Formula, Symmetry, System, Theory, Remark, Result
gas-phase dissociative ionization e⁻ + MoO2Cl2(NHMe2) → MoO2Cl(NHMe2) + Cl⁺ + 2 e⁻, -, -, PBE0-D3(BJ)//ωB97X-D3(BJ), not checked against measurements, thermochemical threshold energy at 0 K 16.32 eV
reaction MoCp(CO)2(NO)(g) + 5 O2(g) → Mo(s) + 6 CO2(g) + CO(g) + 5/2 H2(g) + 1/2 N2(g), -, -, rev-vdW-DF2, "this method missed its lab check, putting depositions too far uphill", electronic reaction energy -20.53 eV; reaction free energy with each gas at 1 bar (200 °C) -23.14 eV; reaction free energy with each gas at 1 bar (300 °C) -23.60 eV; reaction free energy with each gas at 1 bar (400 °C) -24.07 eV
amorphous SiO₂ with 4.1 OH/nm², -, "reaction [C4H6O2]H* + RuO4 → [C4H6O2]ORuO2(OH)* at a full inhibitor layer of butanoic acid (bound by nPrCOOH + OH* → C4H7O2* + H2O; 3.4 per nm²), less one molecule per cell,, simulation cell cross-section 1.45 nm²", r2SCAN+rVV10, one patch of a glass that a learned potential made; the slab has a lower form, reacting H-O distance at the transition state 1.12 Å; reacting C-O distance at the transition state 2.61 Å; reacting C-H distance at the transition state 1.48 Å
adsorbate-free Ru(0001) surface, -, "ordered monolayer of the thiol C11H24OS (R-SH → RS* + ½ H2, R = 11-hydroxyundecyl), 5.29 × 10¹⁴ molecules/cm², 1 per cell", rev-vdW-DF2, this kind of calculation missed its lab check, "monolayer thickness (from the uncoated surface's top atom to the molecules', not counting H) 17.2 Å"
surface-fluorinated bixbyite In₂O₃(111) (F coverage: 3.4 atoms/nm²), -, "reaction In* + 3 F* + 2 HI(g) → In vacancy + InFI2(g) + 2 HF(g) at a top In atom (originally bonded to 3 O and 3 F), 1.78 nm^2 surface supercell", ωB97M-V//r2SCAN+rVV10, r2SCAN+rVV10 missed its lab check on which materials etch, overall reaction energy per atom removed 4.66 eV
cyclo[CCHCHCHCH] adsorbed on Si-terminated ZrSi2(021) (axes c < a < b), -, -, r2SCAN+rVV10//rev-vdW-DF2, the same calculation in rev-vdW-DF2 missed its lab check, formation energy (against CH4(g) and H2(g)) 5.79 eV
interstitial Y in amorphous Ta₂N, -, "starting positions at the largest voids, after relaxation, mean over sites", r²SCAN, this method missed its lab check; a learned potential made the glass; other atoms move most in some hops; some hops don't start from their lowest state; the glass settled further at some sites; single hops understate the barrier to diffusion, barrier of the easiest single hop 2.61 eV; solution energy at the easiest hop's saddle (against bulk Y) 2.78 eV
TiSi₂ (titanium disilicide), "Fddd, orthorhombic", "isolated 0.62 nm thick (010) slab, 9-atomic-layer slab, a shortest and c longest, Si termination on both sides, each cut 0.72 Å above the next Ti plane, ordered Cl overlayer adsorbed on the top side at a coverage of 4.9 atoms nm⁻²", PBEsol on rescaled r2SCAN geometries, this method missed its lab check on elements' work functions, work function (mean of the top and bottom faces) 4.83 eV
"fluorinated m-HfO₂(1̄11), F areal density 18.3 × 10¹⁴ cm⁻²", -, "ligand transfer F* + AlCl(CH3)2 → CH3* + AlFCl(CH3), which hands CH3 to a top Hf atom (originally bonded to 5 F and 3 O), 1.31 nm^2 surface supercell", transition-state theory on ωB97M-V//r2SCAN+rVV10, "r2SCAN+rVV10 missed its lab check on barriers; a higher saddle may lie on the way; other bonds change too; the barrier may be largely the molecule's release from another site; the products lie above the transition state; the starting site has a lower form; the surface is metastable, as it has a lower form", "log10 of the rate of crossing the barrier in s⁻¹ (from the gas at 1 Torr, per free site, 350 °C) 2.0; log10 of the rate constant of crossing the barrier in s⁻¹ (from the adsorbed state, 150 °C) -0.4; log10 of the rate constant of crossing the barrier in s⁻¹ (from the adsorbed state, 250 °C) 2.0; log10 of the rate constant of crossing the barrier in s⁻¹ (from the adsorbed state, 350 °C) 3.6"
layered hexagonal (held flat) Zn0.67Mg0.33O with Y on 8.33% of the cation sites and compensating vacancies on 4.17% of the cation sites, -, "stress-free, one quasi-random Zn26Mg16Y4O48 cell", GGA-PBEsol, not checked against measurements, energy relative to the wurtzite phase 48.0 meV per formula unit
polar orthorhombic (Pca21) ZrO2 with Ca on 3.12% of the cation sites and compensating vacancies on 1.56% of the O sites, -, "(001) film at +2% biaxial strain, one quasi-random Zr31CaO63 cell, single domain, axis 1 the long one and 3 along the polarization as counted from fluorite", r2SCAN+rVV10, not checked against measurements, elastic constant C44 77 GPa; elastic constant C55 62 GPa; elastic constant C66 92 GPa
the aqueous cleavage of the Si-N bond of Si(OH)2-NH in the ring Si(OH)2NH(SiH2NH)3 (a cluster model of silicon nitride) by H3PO4, -, "3 further explicit waters, etchant at 1 mol/L, associative path", ωB97M-V/SMD//B3LYP-D4, this method missed its lab check; ωB97M-V's Si-N barriers are far below those from measured etch rates, gas-phase electronic part of the Gibbs energy barrier at 25 °C -66.3 kJ/mol; continuum solvation part of the Gibbs energy barrier at 25 °C 29.5 kJ/mol; zero-point part of the Gibbs energy barrier at 25 °C 14.6 kJ/mol; thermal enthalpy part of the Gibbs energy barrier at 25 °C -3.5 kJ/mol; entropic (-TΔS) part of the Gibbs energy barrier at 25 °C 64.1 kJ/mol